Calculated properties

La₄CoInBi in No. 63 by r²SCAN -> Bi 6p orbital occupancy per atom 3.8, centroid of the occupied Bi 6p PDOS (EF = 0) -2.15 eV
La₁₂Co₆Te in No. 204 by r²SCAN -> heat of formation -0.2 eV per atom